Formula; Symmetry; experiment; Theory; Remark; Formation enthalpy [eV/atom]
Tl3SbTe3; R3m; -; WC; -; -0.15
GePb2C2; R3m; -; optB88-vdW; doubtful: it includes the strain energy of another functional's geometry; 0.79
WAs; P63mc; -; DFT (PBE); doubtful: it includes the strain energy of another functional's geometry; 0.46
Ge2ZrTiO6; I4mm; -; r2SCAN meta-GGA; -; -2.35
HfZnSi2O7; C2; -; MACE-MPA-0 (machine-learned potential); -; -2.90
Pt3FeCo4; I4/mmm; -; DFT (PBEsol); -; -0.06
InBNSb; P3m1; -; revTPSS; doubtful: it includes the strain energy of another functional's geometry; 0.20
Hg3Cd2Se2Te3; Cm; -; r2SCAN meta-GGA; -; -0.38
AlBNSb; Pmm2; -; DFT (PBEsol); -; -0.07
B1-MoN; Fm-3m; MoN (phase not stated): formation enthalpy = -70 kJ/mol; PBE+D2; doubtful: it includes the strain energy of another functional's geometry; -0.17
Sn3ScSi4; Pm-3m; -; DFT (PBE); -; 0.23
Pt4B3; C2/c; -; PBE+rVV10L; doubtful: it includes the strain energy of another functional's geometry; -0.05
CdLi2SiTe4; I-4; -; r2SCAN meta-GGA; -; -0.64
NaSbN2; R-3m; -; PET-OMat-S (machine-learned potential); -; 0.08
AuK5PAs; P63mc; -; revPBE; doubtful: it includes the strain energy of another functional's geometry; -0.36
In2AlAsSb2; P3m1; -; r2SCAN meta-GGA; doubtful: it includes the strain energy of another functional's geometry; -0.25
CsGeI3; P4/mbm; -; PET-OMat-S (machine-learned potential); -; -0.95
HfTiTa2N4; P2/m; -; DFT (PBEsol); -; -1.54
Al3GaPSb2As; Pm; -; r2SCAN meta-GGA; -; -0.40
CuAg3Co2; P2/m; -; PET-OMat-S (machine-learned potential); -; 0.35
AlGaNi8Y2; Cmmm; -; r2SCAN meta-GGA; doubtful: it includes the strain energy of another functional's geometry; -0.49
PtAu2; Cmcm; -; revTPSS; doubtful: it includes the strain energy of another functional's geometry; 0.06
Co2CaO4; Fd-3m; -; DFT (PBE); doubtful: it includes the strain energy of another functional's geometry; -1.50
Ni3Co3Cu2; P-4m2; -; DFT (PBE); -; 0.11